DFT results

compound	system	theory	remark	net per-cycle Mo growth at 200 °C [atoms/nm²]
thermal ALD of Mo on Mo(110) from MoHCp(CO)3, then O3	doses: 10 Pa for 2 s then 100 Pa for 10 s, with 5 s purges	a mean-field microkinetic model on RPBE//rev-vdW-DF2 (worse than guessing on published processes)	this model missed its lab check; the model has no sink for the precursor's carbon, so any that stays limits growth; saturation is unsure, as dense layers rebuild the surface; self-limited growth, with solid Mo4O11 favoured	12